monoclinic HfS3 (P2_1/m, No. 11) by r²SCAN+rVV10 -> electron DOS mass 1.36 m₀, smallest principal value of the conduction-band effective mass tensor 0.28 m₀, heaviest principal electron mass 14.25 m₀, energy separation to the next conduction band at the CBM 0.79 eV, hole DOS mass 2.13 m₀, effective hole mass m_h* along the direction of smallest mass 0.41 m₀
α-Li3BN2 by an independent-particle absorption spectrum (r²SCAN+rVV10, shifted to HSE06's gap) (remark: by direct transitions alone, 0.55 eV above the indirect gap) -> optical absorption edge taken at α = 1 μm⁻¹ 5.24 eV
trigonal Bi2InPSe3 (P3m1, No. 156) by rev-vdW-DF2 -> crystallographic density D_x 6.71 g cm⁻³
rhombohedral CaHf4N5 (R-3m, No. 166) by r2SCAN -> crystallographic density D_x 11.31 g cm⁻³, signed distance to the hull of all other phases (positive above) 12 meV/atom, atomization energy per atom 7.01 eV atom⁻¹, DOS at E_F 0.22 per eV per atom